- In6As5Sb in Pm, No. 6: DFT (LDA) calculated E_g 0.00 eV
- NiCo3Si8 in R-3m, No. 166, -1% isotropic strain within the (0001) plane: DFT (LDA) calculated E_g 0.00 eV